Calculated properties

Within GW (G₀W₀@r2SCAN), K2TiP2 (Ibam) (start: r²SCAN) is found to have a theoretical band-gap energy of 1.50 eV.
BiCu$_{2}$Pd$_{4}$O$_{8}$ (bismuth copper palladium oxide) (I4/mmm) was studied in r²SCAN, where its site magnetic moment (max.) equals 0.59 μ_B, its net magnetization equals 0.16 T and its energy change from FM to the most stable non-FM ordering equals 14 meV per magnetic atom.
Rb$_{5}$Mn$_{6}$F$_{17}$ (rubidium manganese fluoride) (Cmmm) was studied in r2SCAN+U, where its K$_{0}$ equals 69 GPa.
Within HSE, Zr3NbO8 (I-42m) is found to have a theoretical minimum direct energy gap of 1.89 eV.